First-principles data

Q: What does harmonic transition-state theory on r2SCAN+rVV10//rev-vdW-DF2 give for CNH₂* dissociation into NH₂* and C* on Rh(111) with 4.0 preadsorbed C atoms per nm² (1.01 nm² cell) (remark: the same calculation in rev-vdW-DF2 missed its lab check on clean surfaces' barriers; the layer rearranges into a higher form than its reference, and a lower one may exist; the slab's lower magnetic state isn't used)?
A: The log10 of the forward rate coefficient in s⁻¹ at 200 °C is -8.6, the log10 of the forward rate coefficient in s⁻¹ at 300 °C is -4.9, the log10 of the forward rate coefficient in s⁻¹ at 400 °C is -2.4 and the log10 of the reverse rate constant in s⁻¹ at 300 °C, per site at unit coverages is 3.1.

Task: estimate the harmonic transition-state theory on rev-vdW-DF2 result for the reaction CH3CO* → CH2CO* + H* on Ir(211) (remark: this method missed its lab check on barriers).
Answer: log10 of the forward rate coefficient in s⁻¹ at 200 °C 3.5, log10 of the forward rate coefficient in s⁻¹ at 300 °C 5.1, log10 of the forward rate coefficient in s⁻¹ at 400 °C 6.2 and log10 of the reverse rate constant in s⁻¹ at 300 °C, per site at unit coverages 4.1

Task: estimate the harmonic transition-state theory on rev-vdW-DF2 result for the reaction CHCHC(O)CHCCHC* → CCHC(O)CHCCHC* + H* on Ru(0001) (remark: this method missed its lab check on barriers).
Answer: log10 of the forward rate coefficient in s⁻¹ at 200 °C 11.4, log10 of the forward rate coefficient in s⁻¹ at 300 °C 11.7, log10 of the forward rate coefficient in s⁻¹ at 400 °C 12.0 and log10 of the reverse rate constant in s⁻¹ at 300 °C, per site at unit coverages 7.9

Task: estimate the harmonic transition-state theory on rev-vdW-DF2 result for the reaction cyclo[C(CH2CH3)(O)CHCHCHCHCH]* → PhEt* + O* on Mo(110) (PhEt: ethylbenzene) (remark: this method missed its lab check on barriers).
Answer: log10 of the forward rate coefficient in s⁻¹ at 200 °C 12.1, log10 of the forward rate coefficient in s⁻¹ at 300 °C 12.3, log10 of the forward rate coefficient in s⁻¹ at 400 °C 12.4 and log10 of the reverse rate constant in s⁻¹ at 300 °C, per site at unit coverages -4.6

Q: What does harmonic transition-state theory on rev-vdW-DF2 give for the reaction Ni(iPr-amd)2* → Ni(CH3CH(CH3)NC(CH2)NCH(CH3)CH3)(iPr-amd)* + H* on Ni/Si-terminated NiSi(111) (iPr-amd: N,N'-diisopropylacetamidinate) (remark: this method missed its lab check on barriers)?
A: The log10 of the forward rate coefficient in s⁻¹ at 200 °C is 1.2, the log10 of the forward rate coefficient in s⁻¹ at 300 °C is 3.1, the log10 of the forward rate coefficient in s⁻¹ at 400 °C is 4.5, the log10 of the reverse rate constant in s⁻¹ at 300 °C, per site at unit coverages is -6.0 and the log10 of the reactive uptake coefficient per gas-surface collision at T = 300 °C is 0.0.

Task: estimate the harmonic transition-state theory on rev-vdW-DF2 result for the reaction Co(acac)3* + H* → Co(acac)2* + Hacac* on Si-terminated CoSi2(111) (Hacac: acetylacetone (enol), acac: acetylacetonate) (remark: this method missed its lab check on barriers; the path may rise further; only an estimate, as no saddle converged).
Answer: log10 of the site-normalized forward rate constant in s⁻¹ at unit coverages, 200 °C 4.6, log10 of the site-normalized forward rate constant in s⁻¹ at unit coverages, 300 °C 6.3, log10 of the site-normalized forward rate constant in s⁻¹ at unit coverages, 400 °C 7.5 and log10 of the reverse rate constant in s⁻¹ at 300 °C, per site at unit coverages 0.6